DFT results

crystal & case & method & remark & stable defect charge at E$_F$ − E$_V$ = 0, with E$_V$ that of Al$_{0.25}$Ga$_{0.75}$N [e] & favored charge state under n-type-limit conditions, E$_F$ = E$_C$ of Al$_{0.25}$Ga$_{0.75}$N [e] \\
\hline
Ga on Si's site near the interface of Si3N4 on the polar faces of Al0.25Ga0.75N & 5.0 Å into the amorphous Si3N4 from interface 2, the N face, (000-1), of Al0.25Ga0.75N against Si3N4, at a site bonded to 4 N & r2SCAN meta-GGA & one site in one model; shallow levels aren't counted & 0.00 & -1 \\
three-N-backbonded Ga dangling bond plus NH$_2$ near the interface between SiO$_2$ and the polar faces of Al$_{0.25}$Ga$_{0.75}$N & 0.6 Å deep in Al$_{0.25}$Ga$_{0.75}$N, measured from interface 1, its cation face (0001) adjoining SiO$_2$ & TASK & one site in one model; shallow levels aren't counted; a lower structure may be missing; the passivant also bonds to other atoms; its depth differs with its charge & 2 & 0.00 \\